- Dy₃ScS₆ in Ia-3, carriers: electrons, level: amset, length: 16, thickness: 5, oxide: 1, gates: 2, supply: 0.7, off: -8: r2SCAN meta-GGA n-FET subthreshold swing 71 mV per decade, DIBL of the nFET 57 mV/V, longitudinal electron mobility μ_n in the channel 51.3 cm2/V·s, polar optical phonon scattering rate of channel electrons 54.3 per ps